formula & case & functional & remark & lower limit of log10 of the uptake rate on Ru(0001) over that on dried SiO2 (250 °C) & lower limit of log10 of the uptake rate on Ru(0001) over that on dried SiO2 (350 °C) & upper limit of log10 of the uptake rate on Ru(0001) over that on dried SiO2 (250 °C) & upper limit of log10 of the uptake rate on Ru(0001) over that on dried SiO2 (350 °C) \\
\hline
bare Ru(0001) versus dried amorphous SiO2, with strained, exposed Si and 1.4 free OH per nm² & initial uptake of tricarbonyl(trimethylenemethane)ruthenium with no inhibitor, precursor partial pressure 10 Pa & transition-state theory on r2SCAN+rVV10 (no better than guessing on published processes) & this method missed its lab check on sticking probabilities; first steps on ideal surfaces, not a film's selectivity; one patch of a glass that a learned potential made; the limits are for a further step that takes 1 s or no time; the slab has a lower form; this approach missed its lab check on selectivity; uptake on Ru(0001) may be too high; uptake on dried SiO2 is rough & 7.6 & 7.2 & 10.7 & 11.8 \\